{"compound": "BaMgTi2O6", "space_group": "Amm2", "method": "DFT-PBE", "average volume per atom [Å^3/atom]": 13.0}
{"compound": "CrSe2", "space_group": "P63/mmc", "method": "r2SCAN+rVV10", "remark": "without LO-TO splitting", "highest-frequency Γ mode without LO–TO splitting [cm⁻¹]": 407}